Task: estimate the r2SCAN result for orthorhombic Zn7Ir5Sr in No. 44.
Answer: DOS(EF) (with SOC) 0.57 per eV per atom

Task: estimate the r2SCAN result for Zr3Fe2Zn3 in P-62m.
Answer: magnetization M 0.40 μ_B/atom

Task: estimate the r2SCAN result for AgMg2GaS4 in I-42m.
Answer: electric field gradient Vzz at Ga -0.69 ×10²¹ V/m², EFG asymmetry (Ga) 0.00, Ga quadrupolar coupling constant CQ (absolute value) 2.87 MHz, highest Ga NQR frequency 1.44 MHz, electric field gradient Vzz at S 7.56 ×10²¹ V/m² and EFG asymmetry (S) 0.08

Q: What does r2SCAN give for monoclinic AlGaLa2O6 in No. 12?
A: The gallium 4p occupation number per atom is 0.7, the occupied Ga 4p band centre relative to the VBM is -3.79 eV, the aluminum 3p occupation number per atom is 0.6, the occupied Al 3p band centre relative to the VBM is -3.57 eV, the oxygen 2p occupation number per atom is 4.9 and the occupied O 2p band centre relative to the VBM is -1.96 eV.

Q: What does r2SCAN give for Hf2V3Cr in R-3m?
A: The Curie temp. is 579 K, the mean-field transition temperature TMF is 999 K, the Weiss temperature θW is -1330 K and the spin-wave bandwidth is 510 meV.

Q: What does r2SCAN give for hexagonal Ga3RuCo2Zr3 in No. 189?
A: The E_f is -0.56 eV per atom.

Q: What does r2SCAN give for tetragonal BiFe13Pr6 in No. 140?
A: The average Pr Bader charge is 1.05 e, the average Fe Bader charge is -0.34 e and the average Bi Bader charge is -1.84 e.

Q: What does r²SCAN+U+rVV10 give for triclinic C4H20MnN4O18V6 in No. 2?
A: The nitrogen 2p occupation number per atom is 3.9, the occupied N 2p band centre relative to the VBM is -7.76 eV, the hydrogen 1s occupation number per atom is 0.5, the occupied H 1s band centre relative to the VBM is -6.79 eV, the manganese 3d occupation number per atom is 5.1 and the occupied Mn 3d band centre relative to the VBM is -2.09 eV.